Calculated properties

Formula & Space group & System & observed & Functional & Incompressibility [GPa] \\
\hline
InAlK₂Sb₂ & P2/m & 2 + 2 superlattice & - & PET-OMAD-S (machine-learned potential) & 22 \\
hexagonal close-packed Al & - & - & Al (Fm-3m): bulk modulus = 75 GPa (adiabatic) & DFT (PBEsol) & 79 \\